r2SCAN+rVV10 predicts that the (10-2) face of Ge3SeS2 in #11 (Ge-terminated, with GeS beneath, from the bulk band edges) has a valence band maximum below the vacuum level of 4.54 eV.